Calculated properties

Crystal	Symmetry	Method	Remark	Result
MnWP2	P63/mmc	AM05	-	mean density of states in a window of roughly ±0.2 eV centred on E$_F$ 0.500 states/eV per atom; maximum site-projected spin moment 1.527 Bohr magnetons
rambergite (MnS)	-	DFT-HSE06	not the ground state; doubtful	calculated band gap 1.91 eV